Calculated properties

HSE06 gives the (110) surface of monoclinic V6C5 [C2/m] (4.2 Å film) a work function of 3.21 eV. PBEsol gives the (111) surface of Ca6Mg2O [Fm-3m] (thickness t = 11.7 Å) a work function of 3.38 eV.